Calculated properties

Crystal	Space group	System	Theory	Remark	Result
copper (Cu)	Fm-3m	[111] tensile test at a constant confining pressure of 4 GPa, other stresses relaxed, stress and strain measured from the hydrostatically compressed state	r²SCAN	past the first instability in r2SCAN	strain enthalpy (at 12.5% tensile strain) 109.2 meV/atom; strain enthalpy (at 15% tensile strain) 148.6 meV/atom; strain enthalpy (at 17.5% tensile strain) 190.8 meV/atom; strain enthalpy (at 18.1% tensile strain) 201.1 meV/atom; strain enthalpy (at 18.8% tensile strain) 212.1 meV/atom; strain enthalpy (at 20% tensile strain) 234.3 meV/atom
tantalum mononitride (TaN)	P-6m2	structure type WC, [0001] tensile test at a constant 8 GPa confining pressure, otherwise relaxed, stress and strain zeroed after hydrostatic loading	r²SCAN	past the first instability in r2SCAN	strain enthalpy (at 32.5% tensile strain) 1805.1 meV/atom; strain enthalpy (at 35% tensile strain) 2010.1 meV/atom; strain enthalpy (at 37.5% tensile strain) 2210.3 meV/atom
gallium(III) arsenide (GaAs)	F-43m	[100] tensile test at a constant confining pressure of 4 GPa, other stresses relaxed, stress and strain measured from the hydrostatically compressed state	r²SCAN	-	strain enthalpy (at 30% tensile strain) 524.7 meV/atom; strain enthalpy (at 32.5% tensile strain) 594.1 meV/atom
carbon (C)	Fd-3m	stretched along [100] with all other stress components relaxed to a constant 2 GPa hydrostatic tension, stress and strain in excess of their hydrostatic values	r²SCAN	-	strain enthalpy (at 15% tensile strain) 382.1 meV/atom; strain enthalpy (at 17.5% tensile strain) 508.4 meV/atom; strain enthalpy (at 20% tensile strain) 648.6 meV/atom; strain enthalpy (at 22.5% tensile strain) 801.2 meV/atom; strain enthalpy (at 25% tensile strain) 964.5 meV/atom; strain enthalpy (at 27.5% tensile strain) 1137.3 meV/atom
silicon (Si)	Fd-3m	[100] tensile test at a constant confining pressure of 8 GPa, other stresses relaxed, stress and strain measured from the hydrostatically compressed state	r²SCAN	-	strain enthalpy (at 15% tensile strain) 196.4 meV/atom; strain enthalpy (at 17.5% tensile strain) 266.6 meV/atom; strain enthalpy (at 20% tensile strain) 345.9 meV/atom
Co	P63/mmc	under a constant hydrostatic pressure of 8 GPa, in tension along [2-1-10], other stresses relaxed, stress and strain counted from the hydrostatic state	GGA-PBEsol	-	strain enthalpy (at 1% tensile strain) 1.1 meV/atom; strain enthalpy (at 2.5% tensile strain) 6.2 meV/atom; strain enthalpy (at 5% tensile strain) 21.9 meV/atom; strain enthalpy (at 6.2% tensile strain) 32.0 meV/atom; strain enthalpy (at 7.5% tensile strain) 43.0 meV/atom; strain enthalpy (at 8.4% tensile strain) 51.1 meV/atom
Rh	Fm-3m	under a constant hydrostatic pressure of 4 GPa, in tension along [100], other stresses relaxed, stress and strain counted from the hydrostatic state	r²SCAN	run without spin, though a magnetic state lies lower at the highest stress; past the first instability in r2SCAN	strain enthalpy (at 12.5% tensile strain) 185.0 meV/atom; strain enthalpy (at 15% tensile strain) 251.0 meV/atom; strain enthalpy (at 17.5% tensile strain) 319.6 meV/atom; strain enthalpy (at 20% tensile strain) 389.6 meV/atom; strain enthalpy (at 22.5% tensile strain) 460.7 meV/atom; strain enthalpy (at 25% tensile strain) 532.9 meV/atom
RuAl	Pm-3m	under a constant hydrostatic tension of 2 GPa, in tension along [100], other stresses relaxed, stress and strain counted from the hydrostatic state	r²SCAN	-	strain enthalpy (at 15% tensile strain) 166.3 meV/atom; strain enthalpy (at 16.4% tensile strain) 194.3 meV/atom; strain enthalpy (at 17.5% tensile strain) 214.9 meV/atom; strain enthalpy (at 18.1% tensile strain) 226.5 meV/atom; strain enthalpy (at 18.8% tensile strain) 237.9 meV/atom; strain enthalpy (at 20% tensile strain) 259.2 meV/atom
tantalum metal (Ta)	Im-3m	stretched along [100] with all other stress components relaxed to a constant 2 GPa hydrostatic tension, stress and strain in excess of their hydrostatic values	r²SCAN	-	strain enthalpy (at 1% tensile strain) 0.7 meV/atom; strain enthalpy (at 2.5% tensile strain) 4.6 meV/atom; strain enthalpy (at 5% tensile strain) 18.4 meV/atom; strain enthalpy (at 7.5% tensile strain) 39.4 meV/atom; strain enthalpy (at 10% tensile strain) 65.3 meV/atom; strain enthalpy (at 12.5% tensile strain) 95.4 meV/atom
aluminum (Al)	Fm-3m	(111)[11-2] shear at a constant hydrostatic pressure of 8 GPa, other stress components relaxed, stress and strain relative to the hydrostatic state	r²SCAN	past the first instability in r2SCAN	strain enthalpy (at 17.5% shear strain) 56.6 meV/atom; strain enthalpy (at 21% shear strain) 73.4 meV/atom; strain enthalpy (at 24.5% shear strain) 88.9 meV/atom
NiAl	Pm-3m	under a constant hydrostatic pressure of 8 GPa, in tension along [100], other stresses relaxed, stress and strain counted from the hydrostatic state	r²SCAN	past the first instability in r2SCAN	strain enthalpy (at 40% tensile strain) 364.6 meV/atom; strain enthalpy (at 42.5% tensile strain) 419.6 meV/atom; strain enthalpy (at 45% tensile strain) 478.7 meV/atom; strain enthalpy (at 47.5% tensile strain) 541.2 meV/atom; strain enthalpy (at 50% tensile strain) 606.6 meV/atom; strain enthalpy (at 52.5% tensile strain) 674.3 meV/atom
germanium (Ge)	Fd-3m	stretched along [111] with all other stress components relaxed to a constant 2 GPa hydrostatic tension, stress and strain in excess of their hydrostatic values	r²SCAN	-	strain enthalpy (at 1% tensile strain) 1.1 meV/atom; strain enthalpy (at 2.5% tensile strain) 6.4 meV/atom; strain enthalpy (at 5% tensile strain) 24.1 meV/atom; strain enthalpy (at 7.5% tensile strain) 51.3 meV/atom; strain enthalpy (at 10% tensile strain) 85.9 meV/atom; strain enthalpy (at 12.5% tensile strain) 126.1 meV/atom
Mo	Im-3m	under a constant hydrostatic pressure of 4 GPa, in shear on (112) along [-1-11], other stresses relaxed, stress and strain counted from the hydrostatic state	r²SCAN	-	strain enthalpy (at 19.2% shear strain) 214.0 meV/atom; strain enthalpy (at 21% shear strain) 243.2 meV/atom
iridium (Ir)	Fm-3m	[100] tensile test at a constant confining pressure of 8 GPa, other stresses relaxed, stress and strain measured from the hydrostatically compressed state	r²SCAN	past the first instability in r2SCAN	strain enthalpy (at 12.5% tensile strain) 290.0 meV/atom; strain enthalpy (at 15% tensile strain) 392.8 meV/atom; strain enthalpy (at 17.5% tensile strain) 501.1 meV/atom; strain enthalpy (at 20% tensile strain) 612.3 meV/atom; strain enthalpy (at 22.5% tensile strain) 724.3 meV/atom; strain enthalpy (at 25% tensile strain) 836.1 meV/atom
ruthenium metal (Ru)	P63/mmc	[2-1-10] tensile test at a constant confining pressure of 8 GPa, other stresses relaxed, stress and strain measured from the hydrostatically compressed state	r²SCAN	-	strain enthalpy (at 1% tensile strain) 2.1 meV/atom; strain enthalpy (at 2.5% tensile strain) 13.0 meV/atom; strain enthalpy (at 5% tensile strain) 48.2 meV/atom; strain enthalpy (at 7.5% tensile strain) 99.5 meV/atom; strain enthalpy (at 10% tensile strain) 160.7 meV/atom; strain enthalpy (at 12.5% tensile strain) 225.8 meV/atom
indium(III) phosphide (InP)	F-43m	stretched along [111] with all other stress components relaxed to a constant 2 GPa hydrostatic tension, stress and strain in excess of their hydrostatic values	r²SCAN	-	strain enthalpy (at 15% tensile strain) 157.2 meV/atom; strain enthalpy (at 16.2% tensile strain) 177.5 meV/atom; strain enthalpy (at 17.5% tensile strain) 197.0 meV/atom
gallium(III) nitride (GaN)	P63mc	wurtzite phase, sheared on the (0001) plane in the [1-100] direction at a fixed pressure of −2 GPa, remaining stresses relaxed, stress and strain measured from the hydrostatically loaded crystal	r²SCAN	-	strain enthalpy (at 35.9% shear strain) 361.5 meV/atom